Computed values

GGA-PBE predicts that BaSrZr2O6 [Imm2] (remark: doubtful: the cell may not be fully relaxed) has a mean electron mass of 0.53 m_e.

GGA-PBE gives AlLaSe₃ [I-4m2] (remark: doubtful: the gap is so narrow that the bands may be inverted) a mean electron mass of 0.42 m_e.

GGA-PBE predicts that In2Al5BN8 [P3m1] has a mean electron mass of 0.29 m_e.

PBE+D3(BJ) gives Ag₂P₂S₃Te₃ [Cm] (remark: doubtful: the gap is so narrow that the bands may be inverted) a mean electron mass of 0.22 m_e.